Calculated properties

| compound | symmetry | system | theory | remark | result |
|---|---|---|---|---|---|
| reaction Ir(CH2CHCHCH2)(Cp)* → Ir(cyclo[CCHCHCHCH])(CH2CHCHCH2)* + H* on Ir(111) precovered with 1.9 (Cp) per nm² | - | 1.61 nm² cell | rev-vdW-DF2 | this method missed its lab check on clean surfaces' barriers; the layer has a lower arrangement that the search missed; any barrier to entering the layer is left out | apparent activation energy relative to the gas-phase reactant -0.56 eV |
| hydroxylated (-111) face of monoclinic-phase HfO2 with singly coordinated OH at 2.3 nm⁻² and bridging OH at 2.3 nm⁻² | - | band of the bend of OH bonded to two Hf (the lower in wavenumber of 2 such; 2 modes per cell) at the reacting site before the step O-H* + MoF6 → O-MoF5* + HF, 1.3 nm² cell | r2SCAN+rVV10 | not checked against measurements; other bonds also changed, which the equation doesn't show | integrated IR absorption intensity per cell, polarised along the surface normal 60 km/mol |
| gaseous VOF2 | - | name: difluorooxovanadium | binary-encounter-Bethe (BEB) theory on G0W0 levels//ωB97X-D3(BJ) | not checked against measurements | electron-impact ionisation rate coefficient for Maxwellian electrons at kT = 2 eV 4e-17 m³/s; electron-impact ionisation rate coefficient for Maxwellian electrons at kT = 3 eV 5.2e-16 m³/s; electron-impact ionisation rate coefficient for Maxwellian electrons at kT = 5 eV 4.9e-15 m³/s; electron-impact ionisation rate coefficient for Maxwellian electrons at kT = 10 eV 3.4e-14 m³/s |
| isolated slab with 5 metal-atom layers built from bulk P21/c Hf0.5Zr0.5O2 in the (-111) orientation | - | Hf and Zr in alternate planes, with 4 × (O replaced by NH) on each face per 44 Å² cell | r2SCAN+rVV10 | not checked against measurements | out-of-plane distance between metal-ion layers 1 and 2, numbered from each free surface and averaged over the two 3.127 angstrom; out-of-plane distance between metal-ion layers 2 and 3, numbered from each free surface and averaged over the two 3.158 angstrom |
| a-GaZnO (Ga:Zn = 1:2) | - | Zn atom (bonded to 4 O at 1.86 to 2.13 Å), defect-free, quenched sample 3 | HSE06 on r2SCAN geometries | such values missed their lab check; a learned potential made the glass | electric quadrupole interaction constant C_Q(⁶⁷Zn) -32.5 MHz |
| elementary step CH3N* + * → CH2N* + H* on Pt(111) | - | - | r2SCAN+rVV10//rev-vdW-DF2 | the same calculation in rev-vdW-DF2 missed its lab check | forward activation barrier from the adsorbed reactant 1.07 eV |
| α-cristobalite SiO2(101) surface with 4.9 single silanol groups per nm² | - | band of the O-H stretch of hydrogen-bonded OH bonded to Si (one mode per cell) at the reacting site after the step O-Ru(C5H5)* + H2O → O-Ru(OH)* + CpH (earlier: RuCp2 binds at O-H and loses Cp as CpH), 1.6 nm² cell | rev-vdW-DF2 | the product may have lower forms | mean bond length ⟨r⟩ of the stretching bonds 0.992 angstrom |
| Si | - | cobalt in an interstitial position, charge +1, 2 unpaired electrons | GGA-PBEsol | - | d(Co–Si) for the 4 closest Si atoms 2.41 angstrom; interatomic distance r between Co and its 5th–10th closest Si atoms 2.71 angstrom |
| H-adsorbed Mo(100) (θ = 1.3 H/nm², initially adsorbate-free surface) | - | reaction H(g) → H(surface), 0.79 nm² cell | RPBE//r2SCAN+rVV10 | r2SCAN+rVV10 missed its lab check; r2SCAN+rVV10's magnetism here may be an artefact | mean reaction energy between zero coverage and this coverage -2.92 eV |
| Au on Si's site near the interface of pseudomorphic Si0.75Ge0.25 on Si(001) | - | 2.1 Å into the Si0.75Ge0.25 from interface 1, at a site bonded to 4 Si | HISS | one site in one model | effective correlation energy U for defect charge q = 0 0.35 eV; effective correlation energy U for defect charge q = -1 0.62 eV |
| individual phosphorus adatom on the surface of monolayer 1T-SnS2 | - | - | HSE06//r2SCAN+rVV10 | the same calculation in r2SCAN+rVV10 missed its lab check on barriers | hopping diffusion barrier E_hop along the lowest-barrier direction 0.302 eV |
| Al adatom on Rh(111) | - | - | GGA-PBEsol | - | distance to the closest Rh atom at the energetically most favorable site 2.40 angstrom; h_ad at the global-minimum site (zero at the clean surface's outermost atom) 1.80 angstrom; Bader charge at the lowest-energy site 1.24 e; abs(m_s) of the adatom from Hirshfeld partitioning, lowest-energy adsorption site 0.00 μ_B; E_hcp − E_fcc -0.090 eV |
| gas-phase protolysis Ti(N(CH3)2)2Cl2 + N2H4 → Ti(N(CH3)2)(NH2NH)Cl2 + HN(CH3)2 | - | - | PW6B95-D3(BJ)//ωB97X-D3(BJ) | the same calculation in ωB97M-V missed its lab check on activation energies | Δ‡H at 298 K (singlet PES, referenced to separated reactants) 19.7 kJ mol⁻¹ |
| CN4Si2 | Aea2, no. 41 | erbium substitutional on carbon | r²SCAN | this charge state isn't settled | closest erbium–nitrogen distance, charge state 0 2.02 angstrom; Δr(Er) from the lattice site, q = 0 1.72 angstrom; closest erbium–nitrogen distance, charge state -1 2.00 angstrom; Δr(Er) from the lattice site, q = -1 1.87 angstrom; closest erbium–nitrogen distance, charge state -2 2.02 angstrom; Δr(Er) from the lattice site, q = -2 1.84 angstrom |
| H_i in a-In-Ga-Zn-O (In:Ga:Zn = 2:1:2) | - | mean over samples, Fermi level at the conduction band minimum, against ½H2 | HSE06 (relaxed in HSE06) | a learned potential made the glass; the activation energy is too high, to judge by measurements | E_form,min + E_mig (long-range), charge +1 0.06 eV |
| Mo_Zn-doped MgZnO2 (Pmc2_1, 3.12% of Zn sites, 6.6×10^20 cm^-3) | - | ordered alloy, periodic array of neutral dopants, at the undoped r2SCAN lattice, site symmetry 1, no spin-orbit coupling | r²SCAN | the same calculation in HSE06 missed its lab check; another form is close in energy, and other methods may prefer it | Burstein–Moss shift of the undoped host at the same electron concentration in the rigid-band approximation 0.760 eV; optical effective mass m*_opt from rigidly filling the undoped host's conduction band with as many electrons 0.439 m0; bare plasma energy for the same number of electrons in the rigid bands of the undoped host 1.44 eV |